Simulation summary

According to DFT (PBEsol), a (10-11)-oriented surface of AlTa3N4 [#194] has an electron work function of 4.14 eV.
According to hybrid DFT (HSE06), barium metatitanate [#62] has a computed direct gap E_g^dir of 4.41 eV. As measured, BaTiO3 (tetragonal, P4mm) has a smallest direct gap of 3.05 eV (single crystal, 298 K, from k^2 extrapolation, optical absorption edge).
According to DFT (r2SCAN), SbB7O12 [P1] has a magnetization M of 0.00 μB per atom.
At the r2SCAN+U level, Gd7Cu16HfO32 [#1] (remark: the magnetic order is undecided) shows a highest magnetic moment on any atom of 6.90 Bohr magnetons, a volume magnetization μ_0M of 1.10 T and an energetic preference for ferromagnetism over the lowest-lying alternative ordering of 0.0 meV per magnetic atom.